## SnCSi6 (Pmm2)
LDA+SOC results
remark: doubtful: it includes the strain energy of another functional's geometry
formation energy: 0.24 eV per atom